Calculated properties

We ran rSCAN on LuInB$_2$O$_6$ (space group R-3, no. 148) (remark: doubtful: it includes the strain energy of another functional's geometry) and found that its energy of mixing from LuBO3 and InBO3 in the R-3c structure is -0.313 meV/atom.